Calculated properties

ordered Ge0.25Sn0.75O2 (P3) by DFT-PBEsol (remark: doubtful: it includes the strain energy of another functional's geometry) -> formation energy per atom -1.37 eV atom⁻¹